DFT results

| compound | case | functional | remark | result |
|---|---|---|---|---|
| O vacancy near the interface of amorphous Al2O3 on single-layer MoS2 | z = 3.8 Å into a-Al2O3 (z = 0 at interface 2), bonding neighbors: 3 Al | HSE06+D3(BJ) | one site in one model; one charge is only metastable; not converged with the cell's size; this method missed its lab check | CTL (+1/0) referenced to the VBM of single-layer MoS2 2.45 eV; (+1/0) thermodynamic charge transition level referenced to the conduction-band minimum of monolayer MoS2, positive downward -0.33 eV; E_t − E_v (+1/0), a-Al2O3 3.41 eV; trap depth below the conduction band of amorphous Al2O3, +1/0 transition 2.03 eV |
| S vacancy with added F near the interface of amorphous SiO2 on monolayer MoS2 | 1.5 Å from interface 1, on the MoS2 monolayer side | HISS | one site in one model; the same calculation in HSE06 missed its lab check | CTL (+1/0) referenced to the VBM of single-layer MoS2 0.93 eV; CTL (0/-1) referenced to the VBM of single-layer MoS2 2.05 eV |